DFT results

Compound & Symmetry & Case & Functional & Remark & r²SCAN co-adsorption energy of adjacent CH4 fragments [eV] \\
\hline
(100) ScAlGe surface & Cmcm & - & r²SCAN & on (100), C next to Al and Sc, H to Ge and Sc & 0.91 \\
(110) Ta3Ni4 surface & I4/mmm & - & r²SCAN & on (110), next to Ta & -1.13 \\
(0001) ZrAl8C7 surface & R-3m & - & r²SCAN & on the second side of (0001), C next to Al, H to C & 0.61 \\
(112) Sm3Pd7Ga4 surface & C2/m & - & r²SCAN & on (112), C next to Pd and Sm, H to Pd & 0.31 \\
Cs2MnTe2 & Ibam & (001) surface & r²SCAN & on (001), next to Mn & 0.24 \\
(001) La2Cu7Ga3 surface & P2/m & - & r²SCAN & on the LaGa side of (001), C next to La, H to Cu and La & 0.22 \\
(100) Y5Pd2Te2 surface & Cmce & - & r²SCAN & on (100), C next to Y, H to Pd and Y & -0.72 \\
(110) In5As3Se3 surface & Pmm2 & - & r²SCAN & on (110), C next to In, H to Se & 0.54 \\
LiRhGa2 & Fm-3m & (111) surface & r²SCAN & on (111), C next to Ga, H to Rh & 0.38 \\
LaPt3Se4 & Pm-3n & (211) surface & r²SCAN & on (211), nearest to Pt & -0.18 \\
(210) SrGa2As2 surface & P2/m & - & r²SCAN & on (210), C next to Ga, H to As & 0.78 \\
MnCo2Al4 & R-3m & (0001) surface & r²SCAN & on (0001), C next to Al, H to Co & -0.62 \\
(001) Hf2TcAl surface & P4/mmm & - & r²SCAN & on the Hf side of (001), C next to Hf, H to Hf and Tc & -0.46 \\